dicalcium plumbide (#225) / optB86b-vdW / volume: 36.0 Å³/atom
Mg5SSe4 (#139), biaxially strained by +0.75% in the (001) plane / DFT-HSE06 / calculated direct band gap: 2.927 eV
Zn2SSe (#115), biaxially strained by +1.6% in the (001) plane / DFT (LDA) / strain energy per atom: 2.874 meV per atom / mean in-plane normal stress in the tension-positive convention: 1.441 GPa
AlPSiS (#156) / LDA (VWN) / calculated band-gap energy: 0.89 eV
wurtzite beryllium telluride, biaxially strained by +0.75% in the (11-20) plane / WC / strain energy per atom: 0.877 meV per atom / mean in-plane normal stress in the tension-positive convention: 1.003 GPa
Sc3GaN (Pm-3m) / vdW-DF2 / lowest q = 0 optical phonon frequency ν_opt (minus sign if imaginary): 132.6 cm^-1
AgRhS2 (R-3m) / PET-OMat-S (machine-learned potential) / bulk elastic modulus: 85 GPa
AgPF4 (#123) / TPSSh / calculated direct band gap: 2.429 eV